Cs2SnZn2Te4 [P-1], neutral Zn vacancy, 27-atom cell, from the pure elements by DFT (r2SCAN) (remark: doubtful: it includes the strain energy of another functional's geometry) => defect formation enthalpy ΔHf 1.03 eV